Calculated properties

[rev-vdW-DF2] substitutional Sc impurity at a lattice site 0.7 Å beneath the (10-10) surface of Ru: height h of Sc above the top atoms of the bare surface = -0.33 Å, off-center displacement of Sc = 0.36 Å, nearest Sc–Ru separation = 2.68 Å, Bader charge of the scandium atom = 1.35 e, maximum displacement of the host atoms = 0.13 Å
[rev-vdW-DF2] Sc in place of one Si atom 3.0 Å below the Si-terminated NiSi2(111) surface: height h of Sc above the top atoms of the bare surface = -2.91 Å, off-center displacement of Sc = 0.13 Å, nearest Sc–Ni separation = 2.42 Å, nearest Sc–Si separation = 2.73 Å, Bader charge of the scandium atom = 1.37 e, maximum displacement of the host atoms = 0.22 Å
[rev-vdW-DF2] Sc_Ni in NiAl(100) (Al-terminated, site depth 1.4 Å) (remark: metastable, as a structure with a displaced host atom lies lower): height h of Sc above the top atoms of the bare surface = -0.88 Å, off-center displacement of Sc = 0.48 Å, nearest Sc–Al separation = 2.78 Å, nearest Sc–Ni separation = 2.80 Å, Bader charge of the scandium atom = 1.19 e, maximum displacement of the host atoms = 0.59 Å
[rev-vdW-DF2] Sc-doped stepped Rh(211) (one dopant atom on the Rh site 4.5 Å below the surface): height h of Sc above the top atoms of the bare surface = -4.53 Å, off-center displacement of Sc = 0.02 Å, nearest Sc–Rh separation = 2.70 Å, Bader charge of the scandium atom = 1.43 e, maximum displacement of the host atoms = 0.07 Å
[rev-vdW-DF2] one Sc atom filling a single Ni vacancy 5.0 Å beneath the Ni/Si-terminated (010) facet of NiSi, cell edges b₀ < a₀ < c₀: height h of Sc above the top atoms of the bare surface = -4.84 Å, off-center displacement of Sc = 0.32 Å, nearest Sc–Si separation = 2.52 Å, nearest Sc–Ni separation = 2.61 Å, Bader charge of the scandium atom = 1.26 e, maximum displacement of the host atoms = 0.42 Å